First-principles data

1. InGaZnO4 in the amorphous state, In atom (bonded to 5 O; 2.99 Å from the defect) at an O vacancy (charge +2; the missing O was bonded to 1 In, 1 Ga and 2 Zn; nearest metals Zn at 1.9 Å, Ga at 2.1 Å, Zn at 2.5 Å, In at 3.0 Å and Ga at 3.1 Å): LAK on r²SCAN geometries (remark: such values missed their lab check, which had only other elements; a learned potential made the glass) quadrupole coupling C_Q of ¹¹⁵In -144 MHz